First-principles data

Within DFT-r2SCAN, PtNb7 (P4/mmm) is found to have a lowest optical phonon at the zone centre (negative if imaginary) of 98.79 cm⁻¹. Within MACE-MPA-0+D3(BJ) (machine-learned potential), Bi2S2Se (R3m) is found to have a lowest optical phonon at the zone centre (negative if imaginary) of 45.52 cm⁻¹. PtO2 (P-3m1) (on the lattice of NiO2) was studied in r²SCAN+D3(BJ), where its lowest optical phonon at the zone centre (negative if imaginary) equals 599.2 cm⁻¹. Zn2SSe (I-42d) was studied in DFT-PBEsol, where its lowest optical phonon at the zone centre (negative if imaginary) equals 75.84 cm⁻¹. Within DFT-HSE06, GaLuY2O (P4/mmm) (at 15 GPa) is found to have a lowest optical phonon at the zone centre (negative if imaginary) of 118.9 cm⁻¹. Bi2OTe2 (C2/m) was studied in HSE06+D3(BJ), where its lowest optical phonon at the zone centre (negative if imaginary) equals 36.62 cm⁻¹. Within PET-OMat-S (machine-learned potential), Mn2CaSb2 (P21/m) (on the lattice of CaMn2Bi2) is found to have a lowest optical phonon at the zone centre (negative if imaginary) of 53.53 cm⁻¹. SnHgAg2S3Se (Cm) (-1% uniaxial strain along [010]) was studied in PET-MAD-S 1.6 (machine-learned potential), where its lowest optical phonon at the zone centre (negative if imaginary) equals 21.44 cm⁻¹. LuSr2PO6 (Fm-3m) (started as Fm-3m) was studied in DFT-PBEsol, where its lowest optical phonon at the zone centre (negative if imaginary) equals 51.64 cm⁻¹, its mean electronic relative permittivity equals 4.157, its long-wavelength refractive index (mean over directions) equals 2.039 and its birefringence (extraordinary less ordinary index) equals 0.000. trigonal BaSi2 (P-3m1) (+0.75% biaxial strain in the (10-10) plane) was studied in SevenNet-0 (machine-learned potential), where its lowest optical phonon at the zone centre (negative if imaginary) equals 85.36 cm⁻¹. RhTi2 (I4/mmm) (-3.6% biaxial strain in the (001) plane) was studied in HISS, where its lowest optical phonon at the zone centre (negative if imaginary) equals 188.2 cm⁻¹. PtAgZn2 (Fm-3m) was studied in DFT-HSE06, where its lowest optical phonon at the zone centre (negative if imaginary) equals 100.1 cm⁻¹. Within DFT-r2SCAN, TiSi2C3 (P3m1) (at 5 GPa) is found to have a lowest optical phonon at the zone centre (negative if imaginary) of 138.2 cm⁻¹, a mean lattice thermal conductivity at 300 K of 143.7 W/(m K), a lattice thermal conductivity across the c axis at 300 K of 180.1 W/(m K), a lattice thermal conductivity along the c axis at 300 K of 70.79 W/(m K) and a mean lattice thermal conductivity at 300 K with a single isotope of each element of 165.4 W/(m K). SnCaAs2O8 (C2/m) was studied in DFT-HSE06, where its lowest optical phonon at the zone centre (negative if imaginary) equals 58.26 cm⁻¹. Within DFT-HSE06, MoSiB4 (Immm) is found to have a lowest optical phonon at the zone centre (negative if imaginary) of -170.7 cm⁻¹. Within DFT-HSE06, AlAgZr (P-6m2) (+0.75% uniaxial strain along [0001]) is found to have a lowest optical phonon at the zone centre (negative if imaginary) of 109.6 cm⁻¹. Li2SrPbSb2 (P-3m1) was studied in DFT-PBEsol, where its lowest optical phonon at the zone centre (negative if imaginary) equals 52.43 cm⁻¹, its onset of strong absorption (10 per μm) equals 0.922 eV, its reflectance at 589 nm equals 59.95 %, its refractive index at 589 nm equals 4.221, its extinction coefficient at 589 nm equals 3.860 and its refractive index at 193 nm equals 0.841. Cd3Mg2SeTe4 (R3m) (+2.4% biaxial strain in the (10-10) plane, other dimensions held) was studied in DFT-HSE06, where its lowest optical phonon at the zone centre (negative if imaginary) equals 24.24 cm⁻¹. Within MACE-MPA-0 (machine-learned potential), AlZn3 (R-3m) is found to have a lowest optical phonon at the zone centre (negative if imaginary) of 58.87 cm⁻¹. Rh2ZrSr (P4/mmm) was studied in DFT-r2SCAN, where its lowest optical phonon at the zone centre (negative if imaginary) equals 77.48 cm⁻¹. Ga2In2S5Se (C2) was studied in DFT-r2SCAN, where its lowest optical phonon at the zone centre (negative if imaginary) equals 58.72 cm⁻¹. Within DFT-PBEsol, CrSbF6 (R-3) is found to have a lowest optical phonon at the zone centre (negative if imaginary) of 91.09 cm⁻¹. BaAgF6 (R-3m) was studied in DFT-HSE06, where its lowest optical phonon at the zone centre (negative if imaginary) equals -1483 cm⁻¹. BiCdCs (P4/nmm) (+3.6% shear strain between [100] and [001]) was studied in DFT-r2SCAN, where its lowest optical phonon at the zone centre (negative if imaginary) equals 15.25 cm⁻¹.